Calculated properties

r²SCAN on HSE06 geometries run on low quartz (SiO2), Ga incorporated on the Si sublattice next to a K interstitial defect, charge +1, spin 1/2, about C1 symmetry, nucleus: Si with 4 O at 1.59 to 1.69 Å, 1.69 Å from the atom with the most spin (remark: HSE06, which gave the structure, may spread the hole too far; the isotropic part lacks core polarization) finished: isotropic part of the ²⁹Si hyperfine tensor = 26.2 MHz, silicon-29 dipolar hyperfine coupling constant (A∥ − A_iso)/2 = -0.58 MHz
HSE06 hybrid DFT run on 4H-SiC in P63mc, No. 186, Be incorporated on the Si sublattice, 4H polytype, charge -1, spin 1/2, on the hexagonal site of Si, about Cs symmetry, nucleus: Si with 4 C at 1.85 to 1.90 Å, 1.85 Å from the atom with the most spin, mean of 2 alike (remark: the isotropic part lacks core polarization) finished: isotropic part of the ²⁹Si hyperfine tensor = 27.2 MHz, silicon-29 dipolar hyperfine coupling constant (A∥ − A_iso)/2 = 0.80 MHz
r²SCAN on HSE06 geometries run on diamond cubic Si in Fd-3m, Au on Si's site next to interstitial Fe, charge +1, spin 1, about Cs symmetry, nucleus: Si with 4 Si at 2.34 to 2.36 Å, 5.93 Å from the atom with the most spin (remark: may be spin-contaminated; the isotropic part lacks core polarization) finished: isotropic part of the ²⁹Si hyperfine tensor = 7.91 MHz, silicon-29 dipolar hyperfine coupling constant (A∥ − A_iso)/2 = 2.01 MHz
HSE06 hybrid DFT run on zinc blende SiGe in F-43m, No. 216, Sn incorporated on the Ge sublattice next to a Si-site vacancy, an ordered alloy, charge 0, spin 1, about C3v symmetry, nucleus: Si with 4 Ge at 2.40 Å, 6.09 Å from the atom with the most spin, mean of 6 alike (remark: the ground state is unsure; probably depends on the cell's size; the isotropic part lacks core polarization) finished: isotropic part of the ²⁹Si hyperfine tensor = -2.64 MHz, silicon-29 dipolar hyperfine coupling constant (A∥ − A_iso)/2 = -0.93 MHz
r²SCAN on HSE06 geometries run on β-Si3N4 in P63/m, No. 176, Si-on-N antisite next to a Si-on-N antisite, charge -1, spin 1/2, on the N site with 3 Si at a mean 1.73 Å and the N site with 3 Si at a mean 1.73 Å, about C1 symmetry, nucleus: Si with 4 N at 1.70 to 1.77 Å, 2.99 Å from the atom with the most spin (remark: this charge is never the stable one; the isotropic part lacks core polarization) finished: isotropic part of the ²⁹Si hyperfine tensor = -50.7 MHz, silicon-29 dipolar hyperfine coupling constant (A∥ − A_iso)/2 = -2.91 MHz
PBEsol on HSE06 geometries run on baddeleyite-type HfO2, Si incorporated on the Hf sublattice next to Zr incorporated on the Hf sublattice, charge -1, spin 1/2, about C1 symmetry, nucleus: Si with 3 O at 1.67 to 1.70 Å, part of the defect and with the most spin (remark: the isotropic part lacks core polarization) finished: isotropic part of the ²⁹Si hyperfine tensor = -1614 MHz, silicon-29 dipolar hyperfine coupling constant (A∥ − A_iso)/2 = -53.5 MHz
HSE06 hybrid DFT run on sinoite (Si2N2O), Cr incorporated on the Si sublattice, charge -2, spin 2, about C1 symmetry, nucleus: Si with 1 O at 1.64 Å and 3 N at 1.65 to 1.74 Å, 2.97 Å from the atom with the most spin (remark: the isotropic part lacks core polarization) finished: isotropic part of the ²⁹Si hyperfine tensor = -5.03 MHz, silicon-29 dipolar hyperfine coupling constant (A∥ − A_iso)/2 = -0.50 MHz
HSE06 hybrid DFT run on zircon-type HfSiO4, Al incorporated on the Si sublattice next to F incorporated on the O sublattice, charge -1, spin 1/2, about Cs symmetry, nucleus: Si with 4 O at 1.60 to 1.63 Å, 3.6 Å from the atom with the most spin (remark: this charge is never the stable one; the isotropic part lacks core polarization) finished: isotropic part of the ²⁹Si hyperfine tensor = -0.57 MHz, silicon-29 dipolar hyperfine coupling constant (A∥ − A_iso)/2 = -1.09 MHz